Computed values

TiSnTe4 in Imma
functional: MACE-MPA-0 (machine-learned potential)
GH: 7.53 GPa
isotropic Young's modulus in the Voigt–Reuss–Hill (VRH) scheme: 20.00 GPa

Ge2 Ni1 Pt3 Si2 in No. 6
functional: PET-OMat-S (machine-learned potential)
lowest zone-centre optic mode frequency (negative when imaginary): 49.92 cm-1

Al1 Ga2 N3 in No. 119
functional: rSCAN
cell volume per atom: 11 A^3/atom

Ag2 Au7 Sn3 in No. 156
functional: MACE-MPA-0 (machine-learned potential)
cell volume per atom: 20 A^3/atom

In2Ge2O7 in Fd-3m
functional: r2SCAN+D3(BJ)
electron effective mass m*: 0.22 m_0

FeNi3B3 in Cc, -0.8% biaxial strain in the (001) plane
functional: PBE
electronic DOS in a window of about ±0.4 eV centered on the Fermi energy: 0.573 states/eV per atom
degree of spin polarisation around EF: -18.54 %
largest local magnetic moment (spin contribution): 1.206 μ_B
strain energy: 1.559 meV/atom
mean in-plane stress σ∥ (positive = tensile): -3.629 GPa

Al1 Ga3 In1 P5 in No. 160, +2.25% (0001) biaxial strain
functional: PBEsol
mh* (harmonic average over directions): 0.237 m_0
strain energy: 11.26 meV/atom
mean in-plane stress σ∥ (positive = tensile): 3.654 GPa

calcium difluoride (CaF2) in No. 225
functional: GW (G0W0@PBE)
calculated electronic band gap: 10.4 eV
experiment: band gap = 12.0 eV (fluorite)